| crystal | symmetry | case | functional | remark | result |
|---|---|---|---|---|---|
| MnNi6Sn | P4/mmm | - | rSCAN | - | electronic DOS in a window of about ±0.2 eV centered on the Fermi energy 0.626 states/eV per atom; spin polarization near the Fermi level -35.63 %; largest atomic spin magnetic moment 3.641 μB |
| Ti2Zr2O | P4/mmm | - | GGA-PBEsol | - | electronic DOS in a window of about ±0.2 eV centered on the Fermi energy 1.097 states/eV per atom; G_Hill 70.47 GPa; modulus of elasticity (Hill average) 182.5 GPa; elastic stiffness coefficient c11 251.6 GPa; elastic stiffness coefficient c12 85.51 GPa; elastic stiffness coefficient c13 105.7 GPa |
| BaSrIrZn6 | P3m1 | - | GGA-PBEsol | - | electronic DOS in a window of about ±0.2 eV centered on the Fermi energy 0.480 states/eV per atom |
| delafossite PtCoO2 | - | under +2.25% shear between [1-100] and [0001] | HISS | - | electronic DOS in a window of about ±0.2 eV centered on the Fermi energy 0.053 states/eV per atom; total energy per atom referenced to zero strain 1.543 meV/atom; shear stress 2.174 GPa |
| Al4Ni3Ag | P-4m2 | -0.8% uniaxial strain along [001] | SCAN+rVV10 | - | electronic DOS in a window of about ±0.2 eV centered on the Fermi energy 0.336 states/eV per atom |
| GdYP2 | R-3m | (0001)-plane biaxial strain: -1.2% | GGA-PBEsol | - | electronic DOS in a window of about ±0.2 eV centered on the Fermi energy 0.121 states/eV per atom; spin polarization near the Fermi level 15.90 %; largest atomic spin magnetic moment 6.793 μB; total energy per atom referenced to zero strain 3.373 meV/atom; avg. in-plane stress (+ = tension) -1.957 GPa |
| La4BiAs2Te | P2/m | - | r2SCAN meta-GGA | - | electronic DOS in a window of about ±0.2 eV centered on the Fermi energy 0.328 states/eV per atom; G_Hill 36.17 GPa; modulus of elasticity (Hill average) 90.81 GPa; Poisson's ratio (Voigt–Reuss–Hill average) 0.255; polycrystalline longitudinal sound velocity 4.068 km s⁻¹; aggregate shear-wave velocity VS 2.332 km s⁻¹ |
| PtAgCu6 | P4/mmm | - | HSE06 hybrid DFT | doubtful | electronic DOS in a window of about ±0.2 eV centered on the Fermi energy 0.189 states/eV per atom |
| Y2Co5P2 | P4/mmm | - | MGGAC | - | electronic DOS in a window of about ±0.2 eV centered on the Fermi energy 0.383 states/eV per atom; spin polarization near the Fermi level 12.69 %; largest atomic spin magnetic moment 1.500 μB |
| Ni5GaAs | P4/mmm | - | HISS | - | electronic DOS in a window of about ±0.2 eV centered on the Fermi energy 0.098 states/eV per atom |
| Ti4VN4 | I4/m | - | DFT-LDA | - | electronic DOS in a window of about ±0.2 eV centered on the Fermi energy 0.486 states/eV per atom |
| fluorite-type PtSn2 | - | under +4.5% shear between [110] and [001] | HSE06 hybrid DFT | - | electronic DOS in a window of about ±0.2 eV centered on the Fermi energy 0.280 states/eV per atom; mean Fermi speed 10.17 10⁵ m/s; total energy per atom referenced to zero strain 5.200 meV/atom; shear stress 1.645 GPa |